Simulation summary

Calculations on a neutral Br vacancy defect in lithium hafnium bromide (Li$_{2}$HfBr$_{6}$) (P-31m) (supercell of 27 atoms) with HLE16 yield a net spin magnetization integrated over the cell of 0.996 μ_B and a largest local magnetic moment (spin contribution) of 0.496 μ_B.